Calculated properties

r²SCAN run on Cu₃SeS₂ in Imm2, orthorhombic finished: ΔHf = -0.25 eV per atom
r2SCAN+rVV10 run on TlScS₂ in R-3m, rhombohedral finished: ΔHf = -1.60 eV per atom
PBEsol run on MgPdAs in F-43m finished: ΔHf = -0.56 eV per atom
r2SCAN+rVV10 run on K₃Mo₂O₇Br in P6₃/mmc, hexagonal finished: ΔHf = -2.13 eV per atom
r2SCAN+rVV10 run on CoScO₃ in R3c, rhombohedral finished: ΔHf = -2.56 eV per atom
r²SCAN run on MgZnNiO3 in P3m1 finished: ΔHf = -1.88 eV per atom
PBEsol run on IrBeB₃ in Pmn2₁, orthorhombic finished: ΔHf = -0.19 eV per atom
r²SCAN run on MgZr3Tc8 in P3m1 finished: ΔHf = -0.27 eV per atom
r²SCAN run on Mg₂GeTe₄ in Pnma, orthorhombic finished: ΔHf = -0.60 eV per atom
r²SCAN run on Sc2SbSe in R-3m finished: ΔHf = -1.46 eV per atom
r2SCAN+U run on Na₅Cu₃Ti₄O₁₂ in C2/m, monoclinic finished: ΔHf = -2.40 eV per atom
r²SCAN run on BaNi₂P₈ in Fm-3m, cubic finished: ΔHf = -0.34 eV per atom
r²SCAN run on PbBi₂S₄ in R-3m, rhombohedral, no spin finished: ΔHf = -0.48 eV per atom
PBEsol run on Ti₂Fe₂Ir₂ZnSi in R-3m, rhombohedral finished: ΔHf = -0.68 eV per atom
r2SCAN+rVV10 run on TlEu6Ag3Te14 in P63/mcm finished: ΔHf = -1.01 eV per atom
r2SCANh run on Bi₃NbO₇ in C222₁, orthorhombic finished: ΔHf = -1.80 eV per atom
r2SCAN+U run on K₂NiF₅ in Pnma, orthorhombic finished: ΔHf = -2.56 eV per atom
r²SCAN run on RuBeSi in I4mm finished: ΔHf = -0.59 eV per atom
r2SCAN+rVV10 run on Pb₃Se₂S in P-3m1, trigonal finished: ΔHf = -0.67 eV per atom
r²SCAN run on TiAlB4 in P6/mmm finished: ΔHf = -0.56 eV per atom
r²SCAN run on Nd₂LuGa₅O₁₂ in I4₁22, tetragonal finished: ΔHf = -2.75 eV per atom
r²SCAN run on In₂WO₆ in P321, trigonal finished: ΔHf = -2.06 eV per atom
r²SCAN run on calcium ferrite-type CaAl₂O₄ in Pnma, orthorhombic finished: ΔHf = -3.31 eV per atom [measured: CaAl2O4 (monoclinic, P21/c): formation enthalpy = -2323 kJ/mol, or -3.439 eV/atom]
r²SCAN run on ScMo(BO₃)₂ in R-3, rhombohedral finished: ΔHf = -2.72 eV per atom
r2SCAN+U run on TlCuO in Cmcm, orthorhombic finished: ΔHf = -0.58 eV per atom
r2SCAN+rVV10 run on Tl₃GeTe₃ in R-3, rhombohedral finished: ΔHf = -0.25 eV per atom
r²SCAN run on Cs₂GaP in Fmmm, orthorhombic finished: ΔHf = -0.39 eV per atom
r²SCAN run on Hf₃H₈ in R-3m, rhombohedral finished: ΔHf = -0.42 eV per atom
r2SCAN+rVV10 run on BN in P63/mmc finished: ΔHf = -1.40 eV per atom [measured: formation enthalpy = -254.4 kJ/mol (hexagonal, 298 K)]
r²SCAN run on BaAuO2 in P4/mmm finished: ΔHf = -1.56 eV per atom
HSE06+D3 run on SrIn₂As₂ in P6₃/mmc, hexagonal finished: ΔHf = -0.74 eV per atom
r2SCANh run on NaCa₂BiTi₄O₁₂ in Pm, monoclinic finished: ΔHf = -3.06 eV per atom